First-principles data

crystal & case & functional & remark & ²H quadrupole coupling C_Q (eQV_zz/h) [MHz] & EFG tensor asymmetry \\
\hline
amorphous phase of In-Ga-Zn-O with 1:4:1 cation stoichiometry & H atom (of a hydroxyl; nearest O at 0.974 and 1.91 Å; its O has Ga at 1.88 Å (which has 4 O), In at 2.10 Å (6 O)) at interstitial H (charge -1; as a hydroxyl; nearest metals Ga at 2.5 Å, Ga at 2.6 Å, In at 2.8 Å, Ga at 2.8 Å and Ga at 3.6 Å) & LAK on r²SCAN geometries & such values missed their lab check, which had only other elements; a learned potential made the glass; metals trap two of the electrons, and in HSE06 such forms are almost never as stable as charge +1 & 0.261 & 0.09 \\